First-principles data

RPBE run on Ag_3 cluster on Mo(110) with a 1/2 ML (2×1) O overlayer in threefold hollows, lowest form found, unreacted with the surface (remark: the same calculation in r2SCAN+rVV10 missed its lab check) finished: cluster binding energy per atom vs. separated adatoms on the surface (positive = bound) = 0.13 eV, energy per atom above the bulk-metal reference = 0.39 eV, binding energy per atom relative to free atoms (positive = bound) = 1.62 eV
transition-state theory with Eckart tunneling on CCSD(T)//ωB97X-D3(BJ) run on gas-phase protolysis Si(CH3)(N(CH3)2)(NH2)2 + NH3 → Si(N(CH3)2)(NH2)3 + CH4 (remark: the same calculation in ωB97M-V missed its lab check on rates) finished: log10 rate constant (cm3 molecule-1 s-1, 100 °C, high-P limit) = -40.7, log10 rate constant (cm3 molecule-1 s-1, 200 °C, high-P limit) = -35.2, log10 rate constant (cm3 molecule-1 s-1, 300 °C, high-P limit) = -31.5, log10 rate constant (cm3 molecule-1 s-1, 400 °C, high-P limit) = -28.9
RPBE//rev-vdW-DF2 run on Co(CH2CHCH2)(CO)3 on Si-terminated CoSi2(111) with 6.1 preadsorbed CH2CHCH2 per nm², 1.49 nm² cell (remark: the same calculation in rev-vdW-DF2 missed its lab check on clean surfaces; the surface itself rearranges) finished: E_ad (negative = bound) = 0.56 eV, change in adsorption energy relative to the clean surface (positive = weaker binding) = 0.27 eV
LDA run on polar orthorhombic (Pca21) Hf0.5Zr0.5O2 with Eu on 12.5% of the cation sites and compensating vacancies on 3.12% of the O sites, stress-free, one quasi-random Hf14Zr14Eu4O62 cell, single domain, axis 1 the long one and 3 along the polarization as counted from fluorite (remark: not checked against measurements) finished: elastic tensor component C11 = 349 GPa, elastic tensor component C22 = 383 GPa, elastic tensor component C33 = 384 GPa, elastic tensor component C23 = 141 GPa, elastic tensor component C13 = 133 GPa, elastic tensor component C12 = 158 GPa
r2SCAN run on a-InZnO (In:Zn = 1:2), O atom (bonded to 4 Zn; 3.44 Å from the defect) at an O vacancy (charge +2; the missing O was bonded to 1 In and 3 Zn; nearest metals Zn at 2.1 Å, Zn at 2.3 Å, In at 2.6 Å, Zn at 2.9 Å and Zn at 2.9 Å) (remark: such values missed their lab check; a learned potential made the glass) finished: ¹⁷O QCC (C_Q) = -1.89 MHz, η_Q = 0.60
HISS run on wurtzite AlN [P63mc], Zn on Al's site next to a vacancy of Al, net spin 2 μB at charge 0 and 3 μB at charge -1 (remark: the spin is unsure; may be a broken-symmetry spin state; such values missed their lab check) finished: vertical PL energy, conduction band electron captured by the defect at q = 0 = 3.79 eV, vertical excitation energy from the defect level to the CBM, initial charge state -1 = 5.29 eV, E_em for hole capture at q = -1 (vertical, if radiative) = 1.33 eV, vertical photoionization energy for hole emission from charge state 0 = 2.83 eV
LAK on r²SCAN geometries run on amorphous In-Ga-Zn oxide (In:Ga:Zn = 5:1:6), Zn atom (bonded to 4 O; 3.21 Å from the defect) at interstitial H (charge -1; as H on metal; nearest metals Zn at 1.7 Å, Zn at 1.8 Å, Zn at 2.9 Å, Zn at 2.9 Å and In at 3.1 Å) (remark: such values missed their lab check; a learned potential made the glass; usually not the lowest form at this charge) finished: ⁶⁷Zn C_Q = 24.0 MHz
RPBE on rescaled rev-vdW-DF2 geometries run on single As impurity on a subsurface Ni site 5.2 Å deep in ferromagnetic Ni(100) (remark: the same calculation in rev-vdW-DF2 missed its lab check on pure metals) finished: substitutional formation energy E_f (μ_As from gaseous AsH3 minus 3/2 H2, μ_Ni from ferromagnetic solid Ni) = -0.80 eV
PBEsol on HSE06 geometries run on amorphous Al2O3 layer on a bixbyite-structured In2O3(001) substrate, O vacancy (charge +2; 1.9 Å into the amorphous Al2O3 from the interface; nearest its centre are O at 1.9 Å, Al at 1.9 Å and O at 2.1 Å) in a stack (remark: atoms' shifts narrowly missed their lab check; one small model of the interface; includes a wider rearrangement of the stack) finished: change in initial-state Al 2p binding energy caused by the defect at one atom 3.2 Å from its centre = 0.44 eV, change in initial-state Al 2p binding energy caused by the defect at one atom 3.4 Å from its centre = -0.23 eV, change in initial-state Al 2p binding energy caused by the defect at one atom 3.6 Å from its centre = 0.75 eV, initial-state contribution to the defect-induced O 1s binding-energy shift ΔE_B of an individual atom 3.6 Å from the defect center (algebraically lower of 2 distinct shifts at that distance) = 0.34 eV, defect-induced O 1s BE shift without final-state effects (one atom 3.6 Å from the defect center, higher signed value of the 2 site types there) = 0.58 eV, change in initial-state Al 2p binding energy caused by the defect at one atom 3.8 Å from its centre = 0.16 eV
r2SCAN run on a-GaZnO (Ga:Zn = 5:1), O atom (bonded to 1 Ga and 2 Zn; to 2 Ga and 1 Zn without the defect; 3.64 Å from the defect) at interstitial H (charge +1; as a hydroxyl; nearest metals Ga at 2.4 Å, Zn at 2.5 Å, Ga at 3.0 Å, Ga at 3.1 Å and Ga at 3.2 Å) (remark: such values missed their lab check; a learned potential made the glass) finished: ¹⁷O QCC (C_Q) = 4.56 MHz, η_Q = 0.70
PBEsol on HSE06 geometries run on tetragonal GeO2, vacancy–As defect pair (VGe–AsGe), charge -2, spin 1/2, about C1 symmetry, nucleus: As with 6 O at 1.71 to 1.93 Å, part of the defect, 4.41 Å from the atom with the most spin finished: ⁷⁵As nuclear quadrupole coupling constant = 67.4 MHz, spin density integrated over the atom's Voronoi cell = 0.000 electrons
LAK on r²SCAN geometries run on a-InGaZnO4 at a low density of 5.24 g/cm³, O atom (bonded to 2 In and 1 Zn; 2.94 Å from the defect) at an O vacancy holding two H (charge 0; as two H on metals; the missing O was bonded to 1 In, 1 Ga and 1 Zn; nearest metals Ga at 1.7 Å, Zn at 2.0 Å, In at 2.6 Å, Zn at 3.0 Å and In at 3.6 Å) (remark: such values missed their lab check; a learned potential made the glass; includes a lasting rearrangement of the glass; the sign means little, as η is near 1) finished: ¹⁷O QCC (C_Q) = -5.52 MHz